First-principles data

tetragonal AsCoPd5 [P4/mmm], neutral palladium on the arsenic site, 28-atom cell by GGA-PBEsol → density of electronic states g(E) within roughly 0.4 eV on either side of the Fermi level 0.977 states/eV per atom, M_tot per cell 0.000 μ_B, maximum local spin moment 2.178 μ_B